LiRhSc2 (space group Fm-3m)
functional: PBEsol
lowest ω_opt(Γ) (< 0 if imaginary): 151.1 cm⁻¹

TeMoO6 (space group P4/mbm)
functional: CHGNet 0.3.0 (machine-learned potential)
lowest ω_opt(Γ) (< 0 if imaginary): -76.42 cm⁻¹